LAK on r2SCAN geometries gives an O atom (neighbours Ga at 1.78 Å (which has 4 O), Zn at 1.98 Å (4 O), In at 2.08 Å (6 O); 3.25 Å from the defect) at an O vacancy holding one H (charge -1; as H on metal; the missing O was bonded to 2 Ga and 2 Zn; nearest metals Zn at 1.3 Å, Zn at 1.6 Å, Ga at 2.3 Å, In at 2.8 Å and Ga at 3.2 Å) in amorphous InGaZnO<sub>4</sub> quenched at 3 K/ps (remark: such values missed their lab check; a learned potential made the glass; it may ionize in a larger cell; metals trap two of the electrons, and in HSE06 such forms are almost never as stable as charge +1) a ¹⁷O quadrupolar coupling constant C_Q of 4.42 MHz and an electric field gradient asymmetry parameter of 0.51.